Simulation summary

formula; space group; case; functional; vacuum work function [eV]; observed
(10-10) hexagonal AgMg3 surface; No. 194; -; r2SCAN; 3.8; -
(010) orthorhombic Sc3SiS2 surface; No. 71; -; r2SCAN; 3.3; -
(103) orthorhombic Hg3MgLi4 surface; No. 71; -; r2SCAN; 3.4; -
(010) orthorhombic Y3Se2S surface; No. 71; -; r2SCAN+rVV10; 2.6; -
(110) cubic PtTi3 surface; No. 223; -; r2SCAN; 3.8; -
(123) orthorhombic Sn2AgSe3 surface; No. 71; -; r2SCAN+rVV10; 4.8; -
(0001) hexagonal GaFe3Ge2 surface; No. 191; -; r2SCAN; 5.1; -
(10-10) hexagonal OsScHo surface; No. 189; -; r2SCAN; 3.0; -
(20-1) triclinic PdNi7Ge8 surface; No. 2; spin-unpolarized; r2SCAN; 4.8; -
(10-10) hcp Pd surface; No. 194; -; r2SCAN; 5.1; Pd (fcc, Fm-3m): work function 5.12 eV
(10-10) hexagonal Bi3CuZr5 surface; No. 193; -; r2SCAN+rVV10; 4.1; -
(11-2) monoclinic Ag4MgLi surface; No. 12; -; r2SCAN; 4.0; -
(110) tetragonal NbSr2O4 surface; No. 139; -; PBEsol; 3.2; -
(11-28) hexagonal NiDy2As2 surface; No. 194; spin-unpolarized; r2SCAN; 3.5; -
Zr3N; R-3c; (11-23) surface; r2SCAN; 3.7; -
(001) monoclinic Cr3Cs2Te6 surface; No. 12; -; r2SCAN; 1.3; -